| Formula | Space group | Theory | ħω_p [eV] | Fermi-surface rms average of vF [×10⁵ m/s] | Bulk resistivity × electron mean free path [×10⁻¹⁶ Ω m²] | Smallest intraband plasma frequency [eV] | Maximum plasma energy ħω_p [eV] | ρλ along the most favorable axis [×10⁻¹⁶ Ω m²] |
|---|---|---|---|---|---|---|---|---|
| Sr8Al | I4/mmm | r²SCAN | 2.27 | 3.43 | 35.2 | 2.27 | 2.28 | 34.6 |